Compound & Space group & Theory & Remark & Result \\
\hline
B₆Ir₈Y₃ & Fmmm & DFT-r2SCAN & metallic, and in good metals electrons carry most of the heat & bulk/shear modulus ratio 1.87; v_l 5.53 km s⁻¹; shear-wave speed c_s 3.09 km s⁻¹; mean sound velocity v_m 3.44 km s⁻¹; T_D 429 K; κ_min 1.1 W/(m K) \\
CrV₄W₄ & I4/mmm & DFT-r2SCAN & - & V 3d electron count per atom (filled states) 3.9; vanadium 3d band centre (filled states only, Fermi level at zero) -1.41 eV; W 5d electron count per atom (filled states) 5.0; tungsten 5d band centre (filled states only, Fermi level at zero) -2.47 eV; Cr 3d electron count per atom (filled states) 5.2; chromium 3d band centre (filled states only, Fermi level at zero) -1.99 eV \\